Zr5Sb3O in P63/mcm, 121Sb Mössbauer spectrum | r2SCAN | antimony isomer shift referenced to InSb 1.98 mm/s | Mössbauer quadrupole coupling of antimony 6.35 mm/s | EFG tensor eigenvalue Vzz for Sb 14.5 ×10²¹ V/m² | antimony electric field gradient (EFG) asymmetry parameter 0.99
SrPd2GaSb in P4/nmm, no. 129, 121Sb Mössbauer resonance | r2SCAN | antimony isomer shift referenced to InSb 1.29 mm/s | Mössbauer quadrupole coupling of antimony -3.25 mm/s | EFG tensor eigenvalue Vzz for Sb 7.42 ×10²¹ V/m² | antimony electric field gradient (EFG) asymmetry parameter 0.00